{"compound": "first saddle point along the Si–O bond-breaking path for SiF3-OSi(OH)3 (SiO2 cluster model) + H2O in the aqueous phase", "system": "6 further explicit waters, in pure water, associative path; at this point: Si-O forms", "method": "ωB97M-V/SMD//B3LYP-D4", "Wiberg bond order between the central Si and the leaving O": 0.76, "IAO partial charge of the central Si [e]": 2.08, "IAO charge on the leaving O [e]": -1.02, "Si-O Wiberg bond order (forming bond)": 0.22}
{"compound": "first intermediate in the aqueous cleavage of the Si-O bond of SiF3-OTi(OH)3 (a cluster model of a silicate of Ti) by water", "system": "3 further explicit waters, in pure water, associative path; at this point: adduct", "method": "ωB97M-V/SMD//B3LYP-D4", "Wiberg bond order between the central Si and the leaving O": 0.69, "IAO partial charge of the central Si [e]": 1.99, "IAO charge on the leaving O [e]": -0.83}
{"compound": "intermediate for Si-O bond breaking in SiO2 wet etching by aqueous F⁻ (cluster model Si(OH)2F-OSiH3)", "system": "6 further explicit waters, etchant at 1 mol/L, associative path; at this point: adduct", "method": "ωB97M-V/SMD//B3LYP-D4", "Wiberg bond order between the central Si and the leaving O": 0.67, "IAO partial charge of the central Si [e]": 1.93, "IAO charge on the leaving O [e]": -1.03}
{"compound": "first intermediate in the aqueous cleavage of the Si-O bond of Si(OSiH3)(OH)F-OSiH3 (a cluster model of SiO2) by two HF", "system": "3 further explicit waters, etchant at 1 mol/L, its parts already together, associative path; at this point: adduct", "method": "ωB97M-V/SMD//B3LYP-D4", "Wiberg bond order between the central Si and the leaving O": 0.66, "IAO partial charge of the central Si [e]": 1.94, "IAO charge on the leaving O [e]": -1.01}
{"compound": "2nd TS of Si-O scission in SiO2 wet etching (etchant H3PO4, water solvent, cluster model Si(OH)2F-OSiH3)", "system": "no further explicit waters, etchant at 1 mol/L, associative path; at this point: H transfer", "method": "ωB97M-V/SMD//B3LYP-D4", "Wiberg bond order between the central Si and the leaving O": 0.47, "IAO partial charge of the central Si [e]": 1.93, "IAO charge on the leaving O [e]": -0.95}
{"compound": "IM2 in H2O-driven scission of the Si–O bond of the SiO2 model cluster Si(OH)2F–OSiH3 in water", "system": "4 further explicit waters, in pure water, associative path; at this point: adduct", "method": "ωB97M-V/SMD//B3LYP-D4", "Wiberg bond order between the central Si and the leaving O": 0.51, "IAO partial charge of the central Si [e]": 1.91, "IAO charge on the leaving O [e]": -0.99}
{"compound": "intermediate in the aqueous cleavage of the Si-O bond of Si(CH3)F2-OSiH3 (a cluster model of a low-k organosilicate) by water", "system": "3 further explicit waters, in pure water, associative path; at this point: adduct", "method": "ωB97M-V/SMD//B3LYP-D4", "Wiberg bond order between the central Si and the leaving O": 0.71, "IAO partial charge of the central Si [e]": 1.88, "IAO charge on the leaving O [e]": -1.02}
{"compound": "IM2 in aqueous acid hydrolysis (H3O⁺) of the Si–O bond of the SiO2 model cluster SiF3–OSi(OH)3", "system": "6 further explicit waters, etchant at 1 mol/L, associative path; at this point: adduct", "method": "ωB97M-V/SMD//B3LYP-D4", "Wiberg bond order between the central Si and the leaving O": 0.42, "IAO partial charge of the central Si [e]": 2.04, "IAO charge on the leaving O [e]": -0.87}
{"compound": "the second intermediate in the aqueous cleavage of the Si-O bond of SiF3-OHf(OH)3 (a cluster model of a silicate of Hf) by HF with H3O⁺", "system": "3 further explicit waters, etchant at 1 mol/L, its parts already together, associative path; at this point: adduct", "method": "ωB97M-V/SMD//B3LYP-D4", "Wiberg bond order between the central Si and the leaving O": 0.62, "IAO partial charge of the central Si [e]": 2.07, "IAO charge on the leaving O [e]": -0.83}
{"compound": "the second transition state in the aqueous cleavage of the Si-O bond of Si(OH)F2-OSiH3 (a cluster model of SiO2) by water", "system": "2 further explicit waters, in pure water, associative path; at this point: H transfer", "method": "ωB97M-V/SMD//B3LYP-D4", "Wiberg bond order between the central Si and the leaving O": 0.45, "IAO partial charge of the central Si [e]": 1.97, "IAO charge on the leaving O [e]": -0.92}
{"compound": "second transition state of Si-O bond rupture in the wet etching of SiO2 by aqueous H2PO4⁻ (cluster model Si(OSiH3)(OH)2-OH)", "system": "3 further explicit waters, etchant at 1 mol/L, associative path; at this point: H transfer", "method": "ωB97M-V/SMD//B3LYP-D4", "Wiberg bond order between the central Si and the leaving O": 0.47, "IAO partial charge of the central Si [e]": 1.87, "IAO charge on the leaving O [e]": -0.80}
{"compound": "Int2 of Si-O bond breaking in SiF3-OSi(OH)3 by F⁻ in aqueous solution (cluster model of SiO2)", "system": "2 further explicit waters, etchant at 1 mol/L, associative path; at this point: adduct", "method": "ωB97M-V/SMD//B3LYP-D4", "Wiberg bond order between the central Si and the leaving O": 0.56, "IAO partial charge of the central Si [e]": 1.98, "IAO charge on the leaving O [e]": -1.04}
{"compound": "first transition state in the aqueous cleavage of the Si-O bond of SiF3-OHf(OH)3 (a cluster model of a silicate of Hf) by OH⁻", "system": "3 further explicit waters, etchant at 1 mol/L, associative path; at this point: Si-O forms and H transfer", "method": "ωB97M-V/SMD//B3LYP-D4", "Wiberg bond order between the central Si and the leaving O": 0.88, "IAO partial charge of the central Si [e]": 2.02, "IAO charge on the leaving O [e]": -1.00, "Si-O Wiberg bond order (forming bond)": 0.25}
{"compound": "transition state 3 of HF2⁻/NH4⁺ attack on the Si-O bond of the SiO2 model cluster Si(OSiH3)(OH)2-OH in water", "system": "3 further explicit waters, etchant at 1 mol/L, its parts already together, associative path; at this point: Si-O breaks", "method": "ωB97M-V/SMD//B3LYP-D4", "Wiberg bond order between the central Si and the leaving O": 0.23, "IAO partial charge of the central Si [e]": 1.93, "IAO charge on the leaving O [e]": -0.74}
{"compound": "second transition state in the aqueous cleavage of the Si-O bond of Si(OSiH3)3-OH (a cluster model of SiO2) by water (helped by F⁻)", "system": "3 further explicit waters, etchant at 1 mol/L, associative path; at this point: 2 H transfers", "method": "ωB97M-V/SMD//B3LYP-D4", "Wiberg bond order between the central Si and the leaving O": 0.50, "IAO partial charge of the central Si [e]": 1.86, "IAO charge on the leaving O [e]": -0.82}
{"compound": "intermediate in the aqueous cleavage of the Si-O bond of Si(OH)3-OAs(OH)2 (a cluster model of arsenic-doped oxide) by OH⁻ with N(CH3)4⁺", "system": "3 further explicit waters, etchant at 1 mol/L, its parts already together, associative path; at this point: adduct", "method": "ωB97M-V/SMD//B3LYP-D4", "Wiberg bond order between the central Si and the leaving O": 0.51, "IAO partial charge of the central Si [e]": 1.83, "IAO charge on the leaving O [e]": -0.96}